According to r2SCAN+rVV10, a shorted Hf0.5Zr0.5O2 FeCAP (Pca21 phase, (001) orientation) with RuAl(110) on both sides (8 cation planes thick, ordered alloy, CsCl-type RuAl strained to fit the film, abrupt single-domain model, polarization counted from cubic fluorite, with 1/2 O removed and 1/2 N added for each outermost cation at its top interface, polarized away from the top interface, at the interface that the polarization points toward) (remark: not checked against measurements; the film reconstructed here) has an areal density of contacts from the film's O to the electrode's Al of 5.0 per nm², a shortest length of contacts from the film's O to the electrode's Al of 1.83 Å, a mean length of contacts from the film's O to the electrode's Al of 1.91 Å, an areal density of contacts from the film's O to the electrode's Ru of 7.6 per nm², a shortest length of contacts from the film's O to the electrode's Ru of 2.17 Å and a mean length of contacts from the film's O to the electrode's Ru of 2.33 Å.